Calculated properties

At the PBE+D3(BJ) level, trigonal selenium (space group P3221, #154) shows a theoretical band gap of 0.45 eV. Experimentally, Se (P3221) has a band gap of 1.74 eV (hexagonal, 300 K).